crystal, symmetry, case, functional, remark, displacement d_max of the most displaced host atom [angstrom]
Cd5HgS3Se3, P3m1, "neutral Cd interstitial, 36-atom cell", DFT-r2SCAN, -, 1.732
cubic IrIn₂, Fm3̄m, "point defect Inᵢ⁰, 24-site supercell", DFT-r2SCAN, -, 2.814
tetragonal W₂MnB₂, P4/mbm, "point defect Oᵢ⁰, 30-site supercell", DFT-PBEsol, not the ground state; doubtful, 0.267
orthorhombic GaBNP, Pmc2₁, "point defect V_N⁰, 32-site supercell", DFT-r2SCAN, -, 0.573
orthorhombic SrScPO, Pmc2₁, "point defect V_O⁰, 32-site supercell", DFT-r2SCAN, -, 0.121
tetragonal Y₂TaNbSi₂, P4̄m2, "point defect Hᵢ⁰, 24-site supercell", DFT-r2SCAN, -, 0.062
Cs2NaFeBr6, I4/mmm, "neutral Na interstitial, 30-atom cell", DFT-PBEsol, not the ground state, 0.606
La3Sb2S, P-3m1, "neutral Sb interstitial, 24-atom cell", DFT-r2SCAN, -, 2.511
tetragonal MgZr₂Ti, P4/mmm, "point defect Hᵢ⁰, 36-site supercell", DFT-r2SCAN, -, 0.048
tetragonal Sr₂PdCu₄Sb₃, P4̄m2, "point defect Srᵢ⁰, 30-site supercell", DFT-r2SCAN, -, 1.440
rhombohedral Mg₂IrInO₆, R3, "point defect Irᵢ⁰, 40-site supercell", DFT-r2SCAN, not the ground state, 0.519
hexagonal ZrMn₆GaSn₅, P6̄m2, "point defect Snᵢ⁰, 39-site supercell", DFT-r2SCAN, -, 3.684
orthorhombic Cd₄SSe₃, Amm2, "point defect Seᵢ⁰, 32-site supercell", DFT-r2SCAN, -, 1.135
triclinic Zr₃Ta₂WC₆, P1, "point defect Cᵢ⁰, 36-site supercell", DFT-PBEsol, -, 0.520
tetragonal La₁₄AlSn, P4/mmm, "point defect Heᵢ⁰, 32-site supercell", DFT-r2SCAN, -, 0.194
orthorhombic Mn, Cmcm, "point defect Hᵢ⁰, 24-site supercell", DFT-PBEsol, -, 0.050
Ag3Ga2Al6, R-3m, "neutral Ga interstitial, 44-atom cell", DFT-r2SCAN, -, 0.536
monoclinic Sc₆As₅Se, C2/m, "point defect Scᵢ⁰, 36-site supercell", DFT-r2SCAN, -, 0.435
Sr3Si5, P31m, "neutral H interstitial, 24-atom cell", DFT-r2SCAN, -, 0.073
tetragonal Sc₃Ru₂Ni, P4/mmm, "point defect Hᵢ⁰, 24-site supercell", DFT-r2SCAN, -, 0.103
rhombohedral Ca₃Lu₄O₉, R3, "point defect Luᵢ⁰, 32-site supercell", DFT-r2SCAN, -, 1.812
rhombohedral Mg₃MoO₆, R3̄, "point defect Hᵢ⁰, 40-site supercell", DFT-HSE06, -, 0.223
Ca2Pt7CuP3, I-4m2, "neutral H interstitial, 26-atom cell", DFT-r2SCAN, -, 0.194
rhombohedral ScZrP₂, R3̄m, "point defect Nᵢ⁰, 52-site supercell", DFT-r2SCAN, -, 0.352